DFT results

* amorphous phase of Si4O5N2, one CH4 molecule, lowest-energy interstitial site of one cell, centre 3.21 Å from the nearest pristine host atom, shortest contact with the host H···O 2.49 Å: rev-vdW-DF2 on r²SCAN+rVV10 geometries (remark: not checked against measurements; a learned potential made the glass) solution energy E_sol (gas-phase reference, negative = bound) -0.27 eV
* organosilicate glass (SiCOH) with one methyl group to each Si (modelled as Si22C22O33H66), one HCl molecule, at one cell's lowest site, centred 2.69 Å from the nearest atom of the undisturbed glass, closest contact H to O 1.84 Å: r²SCAN on r²SCAN+rVV10 geometries (remark: not checked against measurements; the glass is a bond-switching model) solution energy E_sol (gas-phase reference, negative = bound) -0.25 eV
* Co_i in amorphous HfSiO4, charge q = -1, EF − E_VBM = Eg/2, mean of the per-cell minimum-energy sites: HSE06 on r²SCAN geometries (remark: not checked against measurements; a learned potential made the glass; an electronic state is unsure; this method may prefer other sites) solution energy relative to a free Co atom 0.42 eV
* an extra Zn atom in amorphous sp²-bonded BN, charge +2, Fermi level at mid-gap, mean over cells' lowest sites: r2SCAN meta-GGA (remark: not checked against measurements; the glass is a bond-switching model; the glass settled further in some cells) formation energy in the Zn-rich limit (bulk Zn reference) 1.63 eV, solution energy relative to a free Zn atom 0.16 eV
* organosilicate glass (SiCOH) with CH2 as a quarter of its bridges (modelled as Si32C16O48H32), one Ne atom, at one cell's lowest site, centred 2.73 Å from the nearest atom of the undisturbed glass, closest contact Ne to H 2.74 Å: r²SCAN+rVV10 (remark: not checked against measurements; the glass is a bond-switching model) solution energy E_sol (gas-phase reference, negative = bound) -0.14 eV, solution-energy zero-point correction ΔE_ZPE 0.01 eV
* a-SiBCN (8 at.% H, Si28B24N54C8H10 supercell), one CH4 molecule, most stable site in a single supercell, center 2.42 Å from the nearest unperturbed host atom, shortest guest–host distance d(H–H) = 2.20 Å: r²SCAN+rVV10 (remark: not checked against measurements; the glass is a bond-switching model; for the intact gas, which may also react with the glass) solution energy E_sol (gas-phase reference, negative = bound) -0.41 eV, solution-energy zero-point correction ΔE_ZPE 0.05 eV
* methylated silica glass (SiCOH) with three Si atoms for every two methyl groups (simulation cell Si27C18O45H54), one N2 molecule, lowest-energy interstitial site of one cell, centre 2.82 Å from the nearest pristine host atom, shortest contact with the host N···H 2.68 Å: r²SCAN on r²SCAN+rVV10 geometries (remark: not checked against measurements; the glass is a bond-switching model) solution energy E_sol (gas-phase reference, negative = bound) -0.04 eV
* In_i in amorphous Ta2O5, charge q = +1, EF − E_VBM = Eg/2, mean of the per-cell minimum-energy sites: r2SCAN meta-GGA (remark: not checked against measurements; a learned potential made the glass) formation energy in the In-rich limit (bulk In reference) -0.52 eV, solution energy relative to a free In atom -2.92 eV
* TaB2 (tantalum diboride) [P6/mmm], copper-for-tantalum substitution (Cu(Ta)): optB86b-vdW on r²SCAN geometries (remark: not checked against measurements) Cu impurity formation energy, referenced to bulk Cu and bulk Ta 2.12 eV
* NiSi (nickel monosilicide) [Pnma], interstitial copper (Cu(i)): r2SCAN meta-GGA (remark: not checked against measurements; it pushes an atom of Ni off its site) Cu defect formation energy (reference: elemental bulk Cu) 1.74 eV
* amorphous SiN:H containing 20 at.% hydrogen (modeled as Si44N62H26), one He atom, lowest-energy interstitial site of one cell, centre 2.25 Å from the nearest pristine host atom, shortest contact with the host He···H 2.29 Å: r²SCAN+rVV10 (remark: not checked against measurements; the glass is a bond-switching model) solution energy E_sol (gas-phase reference, negative = bound) 0.02 eV, solution-energy zero-point correction ΔE_ZPE 0.03 eV
* HfN (hafnium(III) nitride) [Fm-3m], zinc-for-hafnium substitution (Zn(Hf)), chemical-potential range limited by precipitation of the pure elements or by vacancies forming spontaneously, without other compounds as competing phases: PBEsol on r²SCAN geometries (remark: not checked against measurements) E_sol(Zn), Hf-rich, μ_Zn = E_bulk(Zn) 3.24 eV, E_sol(Zn), N-rich, μ_Zn = E_bulk(Zn) 1.35 eV